| compound | symmetry | system | theory | surface energy γ [J/m^2] |
|---|---|---|---|---|
| CaTa2Al4 | I4/mmm | (110) surface | r2SCAN meta-GGA | 1.62 |
| A15 V3Ir | - | (321) facet | r2SCAN meta-GGA | 3.38 |